Calculated properties

DFT-HSE06 predicts that N on O's site next to a vacancy of In in bixbyite In2O3 [Ia-3] (on the In site with 6 O neighbours at a mean 2.19 Å, net spin 1 μB at charge +1 and 2 μB at charge 0, in a metastable form at charge +1) (remark: one charge is never the lowest (negative U); such values missed their lab check) has an E_rel (q = +1, from the q = 0 geometry) of 1.37 eV, a Huang-Rhys parameter for charge state +1, from the relaxed geometry of charge state 0 of 50, an effective phonon energy ħΩ in charge state +1, along the +1/0 configuration coordinate of 24 meV and an effective phonon energy ħΩ in charge state 0, along the +1/0 configuration coordinate of 27 meV. CCSD(T)//ωB97X-D3(BJ) gives the gas-phase dissociative electron attachment e⁻ + MgCl(NHtBu) → Mg(NHtBu) + Cl⁻ (remark: not checked against measurements) a thermodynamic threshold energy at 0 K of 1.37 eV.